When Li2AcBS4 (No. 121) is calculated with r2SCAN, the formation energy per atom is -1.56 eV atom⁻¹.

When K4Li3AgSe4 (No. 121) is calculated with vdW-DF, the formation energy per atom is -1.26 eV atom⁻¹.

When Fe5Al4Si (P4/mmm) is calculated with SevenNet-0 (machine-learned potential), the formation energy per atom is -0.42 eV atom⁻¹.

We ran PBEsol+D3 on KInCl3 (No. 146) (remark: doubtful: it includes the strain energy of another functional's geometry) and found that its formation energy per atom is -1.53 eV atom⁻¹.

When Pt9LiAg2 (No. 164) is calculated with PBEsol, the formation energy per atom is -0.10 eV atom⁻¹.

We ran PET-OMat-S (machine-learned potential) on Mn5Fe3Co4Sn2Si2 (I-42m) and found that its formation energy per atom is -0.11 eV atom⁻¹.

When MgIn2SiO6 (No. 87) is calculated with RPA@r2SCAN, the formation energy per atom is -2.22 eV atom⁻¹.

When Ca2AlGa3B4O14 (R3) is calculated with SCAN (remark: doubtful: it includes the strain energy of another functional's geometry), the formation energy per atom is -2.72 eV atom⁻¹.